{"formula": "Al(CH3CH(CH2)CH3)F* → Al(CH3CH(CH2)CH3)* + F* on Al-terminated Al3Ta(110)", "xc": "rev-vdW-DF2", "Al-F distance in the transition state (breaking bond) [Å]": 2.51, "magnitude of the transition state's imaginary frequency (rigid slab) [cm-1]": 95, "net Bader charge on the adsorbate in the transition state [e]": -0.57, "zero-point correction to the forward barrier [eV]": -0.01}
{"formula": "wurtzite AlN co-doped with Ca (12.5% of cation sites) and Sn (12.5% of cation sites)", "case": "0 GPa, Al36Ca6Sn6N48 quasirandom supercell, single configuration", "xc": "r2SCAN+rVV10", "mean Bader charge of Al [e]": 2.49, "mean Bader charge of Sn [e]": 2.00, "mean Bader charge of Ca [e]": 1.43, "mean Bader charge of N [e]": -2.30}
{"formula": "C", "sg": "Fd-3m", "case": "Ti on C's site, charge -1, spin 1/2, about D2d symmetry, nucleus: C with 4 C at 1.54 to 1.56 Å, 2.96 Å from the atom with the most spin, mean of 4 alike", "xc": "PBEsol on HSE06 geometries", "isotropic ¹³C hyperfine coupling a [MHz]": -1.49, "axial ¹³C hyperfine coupling b (A∥ = a + 2b) [MHz]": 0.47, "net spin on the atom (in its Voronoi cell) [electrons]": 0.001}
{"formula": "La3B2N4", "sg": "Immm", "case": "r2SCAN structure, axes a < b < c", "xc": "r2SCAN + Boltzmann transport with a constant mean free path", "remark": "not checked against measurements", "transverse orbital magnetoresistance Δρ/ρ (averaged over three axes, with field times mean free path at 100 T nm) [%]": 0.36, "transverse orbital magnetoresistance Δρ/ρ (averaged over three axes, with field times mean free path at 1000 T nm) [%]": 15, "longitudinal orbital magnetoresistance Δρ/ρ (averaged over three axes, with field times mean free path at 100 T nm) [%]": 0.090, "longitudinal orbital magnetoresistance Δρ/ρ (averaged over three axes, with field times mean free path at 1000 T nm) [%]": 5.1}